spinel tricobalt tetraselenide was studied in PET-OMat-S (machine-learned potential) (remark: without LO-TO splitting), where its highest zone-center phonon equals 274 cm⁻¹. Within r²SCAN, C10H8I2N2Pt (C2/c) (remark: doubtful) is found to have a hole mass (harmonic mean over directions) of 3.073 m_e. tetragonal indium bismuth tantalum oxide InBiTa$_2$O$_8$ (I$\bar{4}$, No. 82) was studied in HSE06, where its calculated smallest direct gap equals 4.378 eV and its hole mass (harmonic mean over directions) equals 1.572 m_e. Within r2SCAN-L, tetragonal copper(I) azide (CuN$_3$) (I4$_1$/amd, No. 141) (pressurized to 4 GPa) is found to have a calculated band gap of 0.91 eV. In experiments on CuN3 (I41/a) at ambient pressure, the band gap is 4.17 eV. monoclinic Al$_4$AsIn$_2$PSb$_4$ (Cm, No. 8) was studied in r²SCAN, where its formation energy equals -0.27 eV per atom. Within PBEsol, tetragonal AlAsInSb (P4/mmm, No. 123) is found to have a density of states within about 0.2 eV of the Fermi level of 0.538 states/eV per atom and a mean Fermi velocity of 7.405 10⁵ m/s. Within RS-DDH, tetragonal calcium squarate (CaC$_4$O$_4$) (I4$_1$/amd, No. 141) is found to have a calculated smallest direct gap of 7.085 eV. Within r²SCAN, orthorhombic O$_4$PW (Cmcm, No. 63) (pressurized to 15 GPa) (remark: doubtful: a missing or small moment may come from starting with too little spin, or none) is found to have a density of states within about 0.4 eV of the Fermi level of 0.514 states/eV per atom. Within HSE06, tetragonal Ag$_4$Ba$_3$CaF$_4$Se$_2$Te$_2$ (I4mm, No. 107) is found to have a calculated smallest direct gap of 1.946 eV. Within PBEsol, UCo2Si2 (Fmmm) is found to have a volume of 13.9 Å³ per atom. Within HSE06, trigonal Al$_4$As$_5$In$_2$Sb (P3m1, No. 156) (keeping the In$_2$Al$_4$P$_5$Sb lattice) is found to have a calculated smallest direct gap of 1.601 eV. XeC2O4F2 (C2/m) (-4.5% biaxial strain in the (100) plane) was studied in HSE06+D3(BJ), where its calculated band gap equals 5.42 eV. Within PET-OMat-S (machine-learned potential), monoclinic PdNi$_6$ intermetallic (C2/m, No. 12) is found to have a bulk modulus of 197 GPa. tetragonal H$_7$K$_3$Si (P4/mbm, No. 127) was studied in HSE06@PBE, where its calculated band gap equals 4.05 eV. tetragonal MnNi$_2$Al$_5$ intermetallic (I4/mmm, No. 139) was studied in MACE-MPA-0 (machine-learned potential) (remark: without LO-TO splitting), where its highest zone-center phonon equals 348 cm⁻¹. Within r²SCAN, Cs2BiSbO4 (C2) (remark: without LO-TO splitting) is found to have a highest zone-center phonon of 614 cm⁻¹.